the reaction RuCp2* → Ru(cyclo[CCHCHCHCH])(Cp)* + H* on Ru(0001) precovered with 1.3 (Cp) per nm² (1.59 nm² cell) was studied in harmonic transition-state theory on rev-vdW-DF2 (remark: this method missed its lab check on clean surfaces' barriers; any barrier to entering the layer is left out; may be too fast, as any rise to the separated fragments isn't counted), where its base-10 logarithm of the reaction probability per incident gas molecule at 300 °C, if not blocked by the layer equals 0.0. Within harmonic transition-state theory on RPBE//rev-vdW-DF2, the reaction Mo(CH2CHCH2)Cp(CO)2* → Mo(CH2CHCH2)Cp(CO)* + CO* on Mo(110) precovered with 11.4 H per nm² (1.75 nm² cell) (remark: no saddle, as the path falls straight to the products; may be too fast, as any rise to the separated fragments isn't counted) is found to have a base-10 logarithm of the reaction probability per incident gas molecule at 300 °C, if not blocked by the layer of -4.6. the reaction CH3CH2OH* → CH2CH2OH* + H* on Rh(111) precovered with 6.0 Cl per nm² (1.01 nm² cell) was studied in harmonic transition-state theory on rev-vdW-DF2 (remark: this method missed its lab check on clean surfaces' barriers; any barrier to entering the layer is left out), where its base-10 logarithm of the reaction probability per incident gas molecule at 300 °C, if not blocked by the layer equals -4.5.